Q: What does r2SCAN+rVV10 give for an individual Ti atom on the (111) surface of Ag?
A: The shortest distance to an Ag atom at the transition state of the lowest-barrier hop is 2.67 Å, the adatom height at the transition state of the easiest hop, relative to the clean surface's outermost atom is 2.06 Å, the Bader charge at the saddle point of the lowest-barrier hop is 0.83 e and the size of the adatom's Hirshfeld spin moment at the activated state of the easiest hop is 2.41 μB.